Simulation summary

C1 Ga1 Y3 (space group Pm3̄m), hole carriers
functional: HSE06+SOC
Seebeck coefficient S at T = 600 K and doping concentration 1e+18 cm⁻³: -24 μV K⁻¹
Seebeck coefficient S at T = 600 K and doping concentration 1e+19 cm⁻³: -21 μV K⁻¹
Seebeck coefficient S at T = 600 K and doping concentration 1e+20 cm⁻³: 13 μV K⁻¹
Seebeck coefficient S at T = 600 K and doping concentration 1e+21 cm⁻³: 76 μV K⁻¹

CdCl2-type cadmium bromide (space group R3̄m), mobile electrons
functional: r2SCAN+SOC
Seebeck coefficient S at T = 600 K and doping concentration 1e+18 cm⁻³: -426 μV K⁻¹
Seebeck coefficient S at T = 600 K and doping concentration 1e+19 cm⁻³: -234 μV K⁻¹
Seebeck coefficient S at T = 600 K and doping concentration 1e+20 cm⁻³: -84 μV K⁻¹

CuInZrSe2S (space group Cmcm), holes
functional: HSE06+SOC
Seebeck coefficient S at T = 600 K and doping concentration 1e+18 cm⁻³: 536 μV K⁻¹
Seebeck coefficient S at T = 600 K and doping concentration 1e+19 cm⁻³: 344 μV K⁻¹
Seebeck coefficient S at T = 600 K and doping concentration 1e+20 cm⁻³: 175 μV K⁻¹
Seebeck coefficient S at T = 600 K and doping concentration 1e+21 cm⁻³: 47 μV K⁻¹

holmium orthovanadate (space group I4₁/amd), hole carriers
functional: HSE06
Seebeck coefficient S at T = 600 K and doping concentration 1e+18 cm⁻³: 819 μV K⁻¹
Seebeck coefficient S at T = 600 K and doping concentration 1e+19 cm⁻³: 621 μV K⁻¹
Seebeck coefficient S at T = 600 K and doping concentration 1e+20 cm⁻³: 424 μV K⁻¹
Seebeck coefficient S at T = 600 K and doping concentration 1e+21 cm⁻³: 236 μV K⁻¹

Ba2 O1 P2 Sr2 (space group I4/mmm), mobile electrons
functional: HSE06+SOC
Seebeck coefficient S at T = 600 K and doping concentration 1e+18 cm⁻³: -449 μV K⁻¹
Seebeck coefficient S at T = 600 K and doping concentration 1e+19 cm⁻³: -256 μV K⁻¹
Seebeck coefficient S at T = 600 K and doping concentration 1e+20 cm⁻³: -98 μV K⁻¹

LaBiO4 (space group I41/a), electrons
functional: r2SCAN+SOC
Seebeck coefficient S at T = 600 K and doping concentration 1e+18 cm⁻³: -497 μV K⁻¹
Seebeck coefficient S at T = 600 K and doping concentration 1e+19 cm⁻³: -302 μV K⁻¹
Seebeck coefficient S at T = 600 K and doping concentration 1e+20 cm⁻³: -130 μV K⁻¹
Seebeck coefficient S at T = 600 K and doping concentration 1e+21 cm⁻³: -41 μV K⁻¹

Ge1 Pd1 S2 Se1 (space group C2/m), mobile electrons
functional: HSE06+SOC
Seebeck coefficient S at T = 600 K and doping concentration 1e+18 cm⁻³: -590 μV K⁻¹
Seebeck coefficient S at T = 600 K and doping concentration 1e+19 cm⁻³: -393 μV K⁻¹
Seebeck coefficient S at T = 600 K and doping concentration 1e+20 cm⁻³: -212 μV K⁻¹
Seebeck coefficient S at T = 600 K and doping concentration 1e+21 cm⁻³: -97 μV K⁻¹

barium nitridoborate (space group P2₁2₁2₁), mobile electrons
functional: HSE06+SOC
Seebeck coefficient S at T = 600 K and doping concentration 1e+18 cm⁻³: -619 μV K⁻¹
Seebeck coefficient S at T = 600 K and doping concentration 1e+19 cm⁻³: -420 μV K⁻¹
Seebeck coefficient S at T = 600 K and doping concentration 1e+20 cm⁻³: -224 μV K⁻¹
Seebeck coefficient S at T = 600 K and doping concentration 1e+21 cm⁻³: -55 μV K⁻¹

Cd1 Mg1 Te2 (space group Pmn2₁), hole carriers
functional: r2SCAN+SOC
Seebeck coefficient S at T = 600 K and doping concentration 1e+18 cm⁻³: 596 μV K⁻¹
Seebeck coefficient S at T = 600 K and doping concentration 1e+19 cm⁻³: 399 μV K⁻¹
Seebeck coefficient S at T = 600 K and doping concentration 1e+20 cm⁻³: 217 μV K⁻¹
Seebeck coefficient S at T = 600 K and doping concentration 1e+21 cm⁻³: 72 μV K⁻¹

rubidium hydrosulfide (space group P2₁/m), hole carriers
functional: r2SCAN+SOC
Seebeck coefficient S at T = 600 K and doping concentration 1e+18 cm⁻³: 722 μV K⁻¹
Seebeck coefficient S at T = 600 K and doping concentration 1e+19 cm⁻³: 524 μV K⁻¹
Seebeck coefficient S at T = 600 K and doping concentration 1e+20 cm⁻³: 330 μV K⁻¹
Seebeck coefficient S at T = 600 K and doping concentration 1e+21 cm⁻³: 161 μV K⁻¹

Cu2CdIn2Se5 (space group Cm), electrons
functional: r2SCAN+SOC
remark: The undoped crystal's own electrons and holes change the coefficient by 10 μV/K or more up to 10¹⁸ per cm³ at 300 K, up to 10¹⁹ at 600 K and up to 10¹⁹ at 900 K, and the second set's often at heavier doping and lower temperature too. Those values hang on the gap, and on giving electrons and holes the same relaxation time. r2SCAN can close a real gap. HSE06 gives these bands a gap of 0.58 eV
Seebeck coefficient S at T = 600 K and doping concentration 1e+18 cm⁻³: -52 μV K⁻¹
Seebeck coefficient S at T = 600 K and doping concentration 1e+19 cm⁻³: -76 μV K⁻¹

orthorhombic cadmium stannate, hole carriers
functional: r2SCAN+SOC
remark: The undoped crystal's own electrons and holes change the coefficient by 10 μV/K or more up to 10¹⁸ per cm³ at 900 K, and the second set's often at heavier doping and lower temperature too. Those values hang on the gap, and on giving electrons and holes the same relaxation time. r2SCAN usually makes a gap too narrow. HSE06 gives these bands a gap of 2.05 eV
Seebeck coefficient S at T = 600 K and doping concentration 1e+18 cm⁻³: 810 μV K⁻¹
Seebeck coefficient S at T = 600 K and doping concentration 1e+19 cm⁻³: 612 μV K⁻¹
Seebeck coefficient S at T = 600 K and doping concentration 1e+20 cm⁻³: 413 μV K⁻¹
Seebeck coefficient S at T = 600 K and doping concentration 1e+21 cm⁻³: 216 μV K⁻¹

Ga1 Mg1 Tm1 (space group P6̄2m), mobile electrons
functional: HSE06
Seebeck coefficient S at T = 600 K and doping concentration 1e+18 cm⁻³: -29 μV K⁻¹
Seebeck coefficient S at T = 600 K and doping concentration 1e+19 cm⁻³: -29 μV K⁻¹
Seebeck coefficient S at T = 600 K and doping concentration 1e+20 cm⁻³: -30 μV K⁻¹
Seebeck coefficient S at T = 600 K and doping concentration 1e+21 cm⁻³: -32 μV K⁻¹

Cs2 F6 Pd1 (space group Fm3̄m), hole carriers
functional: r2SCAN+SOC
remark: The holes are so heavy that they may hop rather than move in bands, which the calculation assumes
Seebeck coefficient S at T = 600 K and doping concentration 1e+18 cm⁻³: 911 μV K⁻¹
Seebeck coefficient S at T = 600 K and doping concentration 1e+19 cm⁻³: 712 μV K⁻¹
Seebeck coefficient S at T = 600 K and doping concentration 1e+20 cm⁻³: 514 μV K⁻¹
Seebeck coefficient S at T = 600 K and doping concentration 1e+21 cm⁻³: 321 μV K⁻¹

KSrAsO₄·8H₂O (space group I4₁md), mobile electrons
functional: r2SCAN+SOC
Seebeck coefficient S at T = 600 K and doping concentration 1e+18 cm⁻³: -506 μV K⁻¹
Seebeck coefficient S at T = 600 K and doping concentration 1e+19 cm⁻³: -310 μV K⁻¹
Seebeck coefficient S at T = 600 K and doping concentration 1e+20 cm⁻³: -135 μV K⁻¹

layered perovskite NaYTiO₄ (space group Pbcm), mobile electrons
functional: HSE06+SOC
Seebeck coefficient S at T = 600 K and doping concentration 1e+18 cm⁻³: -627 μV K⁻¹
Seebeck coefficient S at T = 600 K and doping concentration 1e+19 cm⁻³: -428 μV K⁻¹
Seebeck coefficient S at T = 600 K and doping concentration 1e+20 cm⁻³: -231 μV K⁻¹
Seebeck coefficient S at T = 600 K and doping concentration 1e+21 cm⁻³: -56 μV K⁻¹